First-principles data

Within PET-MAD-S 1.6 (machine-learned potential), BaSiSe₃ (space group C2/m) is found to have a volume of 29.2 Å3/atom.

Within r²SCAN, Mo₃Ti₃Ge₂Si (space group P6̄2m) (uniaxial strain ε = -1% along [0001]) is found to have a ⟨ε_⊥⟩ of 0.259 %.

Zn₂TaHf (space group P4/mmm) was studied in PBEsol, where its bulk elastic modulus equals 144 GPa.

LaZnSi (space group P-6m2) (+3% biaxial strain in the (0001) plane, other dimensions held) was studied in HSE06 (remark: without LO-TO splitting), where its maximum zone-center phonon frequency (no LO-TO splitting) equals 278 cm⁻¹.

Experiment gives Al2S3 (P61) a band gap of 4.1 eV. Within HSE06+D3(BJ), Al₂S₃ (space group Cm) is found to have a theoretical E_gap of 2.72 eV.

Within SevenNet-l3i5 (machine-learned potential), BaLa2ZnO5 (space group I4/mcm) is found to have a heat of formation of -2.81 eV per atom.

Within PBEsol+D3(BJ)+SOC, Si₄GeC₃ (space group P4̄3m) (biaxial ε_∥ = -0.8%, (001) plane) is found to have a density of states N(E) averaged over approximately E_F ± 0.2 eV of 0.132 states/eV per atom.

Within MACE-MPA-0 (machine-learned potential), wolframite-type MoNiO₄ (ε_biax = +2% in the (010) plane, all other strains zero) (remark: not the ground state) is found to have a wavenumber of the lowest-lying optical phonon at the Brillouin zone centre (negative if imaginary) of 67.46 cm⁻¹.

Al₃Ta₄ (space group P6/mmm) was studied in r²SCAN, where its resistivity ρ at 300 K equals 52.8 μΩ-cm.

Mg₄ClF₇ (space group Pm) was studied in PBEsol (remark: without LO-TO splitting), where its maximum zone-center phonon frequency (no LO-TO splitting) equals 521 cm⁻¹.

Ba4Pt (space group Pm-3m) was studied in SevenNet-0 (machine-learned potential), where its isotropic shear modulus μ (Hill approximation) equals 4.32 GPa, its polycrystalline Young's modulus (Hill) equals 12.02 GPa, its second-order elastic constant C11 equals 23.72 GPa, its second-order elastic constant C12 equals 15.89 GPa, its second-order elastic constant C44 equals 4.61 GPa and its Poisson's ratio (Hill) equals 0.392.

Within PBEsol, Ru3Rh (space group Pm-3m) is found to have a bulk elastic modulus of 335 GPa.